First-principles data

LDA run on As1 Nb3 P2 (Fdd2, #43) finished: volume = 15.9 Å3/atom